DFT results

crystal  space group  system  functional  remark  result
Hf3S2SeTe3  R3  -  rev-vdW-DF2  -  electronic density of states near the Fermi level (within about 0.2 eV) 0.177 states/eV per atom
CGe2Si5  Pmm2  -  MVS  -  electronic density of states near the Fermi level (within about 0.2 eV) 0.024 states/eV per atom
NaAu  Cmcm  -  SOGGA11  -  electronic density of states near the Fermi level (within about 0.2 eV) 0.282 states/eV per atom; mean carrier speed at the Fermi energy 9.918 10⁵ m/s
TaVGe  P4/nmm  -  HSE06  -  electronic density of states near the Fermi level (within about 0.2 eV) 0.439 states/eV per atom
HfTiIn  P4/nmm  -  rMS-RPBEl  -  electronic density of states near the Fermi level (within about 0.2 eV) 0.898 states/eV per atom
BaAgGa3  I4mm  -  vdW-DF-C09  -  electronic density of states near the Fermi level (within about 0.2 eV) 0.408 states/eV per atom
HfTaW2Si2  Fmm2  -  r²SCAN  -  electronic density of states near the Fermi level (within about 0.2 eV) 0.673 states/eV per atom
Hf2N  Pnnm  -  r²SCAN  -  electronic density of states near the Fermi level (within about 0.2 eV) 0.387 states/eV per atom
Y3Ag2In  P4/mmm  -  r2SCAN+SOC  -  electronic density of states near the Fermi level (within about 0.2 eV) 0.662 states/eV per atom
ScCo2Ag  P4/mmm  -  SCAN+rVV10  doubtful: it relaxed to a cell whose proportions differ from the given one's by over 8%  electronic density of states near the Fermi level (within about 0.2 eV) 0.539 states/eV per atom; mean carrier speed at the Fermi energy 4.135 10⁵ m/s; DOS spin polarization near EF -32.12 %; highest spin moment of any atom 1.544 μB
Sc3Pt2Au  P4/mmm  -  WC  -  electronic density of states near the Fermi level (within about 0.2 eV) 0.651 states/eV per atom
Y2MgAl  P4/mmm  on the lattice of Y2ZnAl  WC  -  electronic density of states near the Fermi level (within about 0.2 eV) 0.692 states/eV per atom; mean carrier speed at the Fermi energy 2.853 10⁵ m/s